Computed values

Compound & Case & Theory & Remark & Smallest bonded Al–Al distance [Å] & max. Al-Al bond distance [Å] & Al(surface)-Mo(adsorbate) bond distance [Å] \\
\hline
bare Al(111) & surface Al atom (bonded to 11 Al, and to Mo of the adsorbate; 2.3 Å below the adsorbate-free surface's top heavy atom; one of 2 alike) beside the adsorbed product of the step MoO2Cl* → MoO2* + Cl* (earlier: MoO2Cl2 dissociates at its bond to Cl), coverage 0.91 per nm² & r²SCAN+rVV10 & the product may have lower forms & 2.76 & 2.86 & 2.66 \\